DFT-r2SCAN run on Ge1 In2 O1 (space group Fdd2) finished: unit-cell edge length a = 7.760 Å, b = 7.764 Å, c-axis length = 11.57 Å, density ρ = 6.068 g/cm3, mean nearest-neighbour distance = 2.348 Å, average nearest-neighbor distance around Ge (CN = 4) = 2.602 Å
DFT-r2SCAN run on Hf2 Ni1 Ti1 (space group P4/mmm) finished: average volume per atom = 18 Å³ per atom
HISS run on C1 Ge10 Si5 (space group P1), neutral Ge vacancy defect (Vac_Ge) (site 4 of 10), 32 atoms per supercell (remark: doubtful: the average over energy may be far from the value at the Fermi level itself, and can even change the other way) finished: electronic DOS in a window of about ±0.4 eV centered on the Fermi energy = 0.070 states/eV per atom
DFT-PBEsol run on L21 NbCo2Al, substitutional Bi on the Co site (Bi_Co), sublattice concentration 1/16 finished: substitution energy E_sub = 4.6 eV
DFT-PBEsol run on Ce2Br5 (space group P21/m), (001) surface, 13.4 Å film finished: electron work function = 4.1 eV
HSEsol run on Al3 Hf3 Ni1 Pt2 (space group P-62m) finished: electronic DOS in a window of about ±0.2 eV centered on the Fermi energy = 0.190 states/eV per atom
DFT-HSE06 run on Al4 La1 Nb2(100) surface (space group I4/mmm), slab thickness = 10.5 Å finished: electron work function = 4.3 eV
DFT (LDA) run on C1 Hf2 Zn1(11-20) surface (space group R-3m), slab thickness = 8.1 Å finished: theoretical band gap = 0.0 eV